Simulation summary

| Compound | System | Method | Remark | Result |
|---|---|---|---|---|
| S substituting for Si at the coincidence interface of tetragonal MoSi2(110) with Si-terminated 3C-SiC(111) | solute coverage 1 atom per 0.71 nm², 4:9 coincidence cell, 0.1° rotation, SiC strained -2% and -2.3% | r²SCAN | not checked against measurements; an idealized interface, with no sites tried inside the SiC; includes a transfer of charge that parted faces wouldn't have | free-surface segregation energy E_seg^FS (solute on the SiC fracture surface, referenced to a substitutional site in bulk MoSi2, negative if bound) -3.35 eV |
| Mo_Si substitutional defect at the coincidence-site interface of tetragonal-phase MoSi2(110) and Ta-terminated WC-structured TaN(0001) | TaN strained 2.8% and 2.5% to fit a 4:9 surface-cell match at 0.1°, antisite density one per 0.71 nm² | r²SCAN | not checked against measurements; an idealized interface, with no sites tried inside the TaN; the host has moments that may be an artifact; the conductor would break within itself first | free-surface segregation energy from a substitutional site in bulk MoSi2 (negative if bound) (antisite atom on the TaN fracture surface) -1.60 eV |
| Mo substituting for Si at the metastable form of the coincidence interface of tetragonal MoSi2(110) with O-terminated α-quartz SiO2(0001) | SiO2 strained 4.4% and 4% to fit a 9:7 surface-cell match at 19°, antisite density one per 1.59 nm² | r²SCAN | not checked against measurements; an idealized interface, with no sites tried inside the SiO2; the partner has distorted; the clean interface may be only metastable; the host has moments that may be an artifact; the conductor would break within itself first; the fracture surfaces are metastable; the bare oxygen-rich face may have a lower form | antisite free-surface segregation energy, MoSi2 fracture surface vs bulk MoSi2 substitutional site (negative if favourable) -3.22 eV |
| Cl occupying Mo sites at the coincidence-lattice interface of tetragonal MoSi2(110) against Ti-terminated TiN(111) | solute coverage 1 atom per 0.71 nm², 4:9 coincidence cell, 0.1° rotation, TiN strained 0.9% and 0.6% | r²SCAN | not checked against measurements; an idealized interface, with no sites tried inside the TiN; the conductor would break within itself first | energy to move a solute from a substitutional site in bulk MoSi2 to the MoSi2 fracture surface (negative if bound) -6.87 eV |